Calculated properties

A two-dimensional crystal of Ge2SbScSe5 [P3m1] (1 layer) was studied in optB88-vdW (remark: doubtful), where its E_vac − E_CBM equals 5.5 eV.